Simulation summary

Within r2SCAN+rVV10, P63/mmc Ru(0001) on P42/m La2Pd2O5(110) is found to have a shortest distance across of 2.05 Å and an interface dipole of 2.23 eV.
Within r2SCAN+rVV10, InP(111)B (F-43m) on Al2O3(0001) (R-3c) is found to have a work of separation of 1.20 J/m², a shortest distance across of 2.10 Å and an interface dipole of -0.20 eV.
amorphous Ba0.6Si0.4O1.4 on Ge7Sn was studied in r2SCAN with hybrid band edges (remark: a learned potential made the glass; this method failed its lab check), where its electron barrier equals 3.412 eV and its hole barrier equals 2.848 eV.
a film of Ti(0001) on NiSi2(111) was studied in r2SCAN+rVV10, where its spacing equals 1.68 Å.
Within r2SCAN+rVV10 with HSE06 band edges, Fm-3m LaBi(100) on P42/nmc HfO2(001) (remark: this method failed a lab check: a barrier's change between two metals on one substrate) is found to have an electron barrier of 1.37 eV and a hole barrier of 4.94 eV.
YPtSb(110) (F-43m) grown on CdS(110) (F-43m) was studied in r2SCAN+rVV10 with HSE06 band edges, where its valence offset (film less substrate) equals 2.09 eV and its conduction offset (film less substrate) equals 0.63 eV.
the interface between amorphous Sc0.8B0.2O1.5 and GaN was studied in r2SCAN with hybrid band edges (remark: a learned potential made the glass), where its hole barrier equals 1.182 eV.
Within r2SCAN+rVV10 with HSE06 band edges, Ba3GeO(010) (Pnma) grown on Tb2O2Te(102) (I4/mmm) (remark: 4f levels left out) is found to have a valence offset (film less substrate) of 1.41 eV and a conduction offset (film less substrate) of 0.23 eV.
the Au3In–SiGe(001) interface was studied in r²SCAN, where its interface energy equals 0.36 J/m².
a film of Al(111) on AlF3(01−12) was studied in r2SCAN+rVV10, where its spacing equals 1.78 Å.
Within r²SCAN, the Pd5In3–GaAs(001) interface is found to have an interface energy of 0.82 J/m².
Within r2SCAN+rVV10 with HSE06 band edges, P63/mmc Zr3Al3C5(0001) on P63/mmc BN(0001) (remark: this method failed a lab check: a barrier's change between two metals on one substrate) is found to have an electron barrier of 2.94 eV and a hole barrier of 2.58 eV.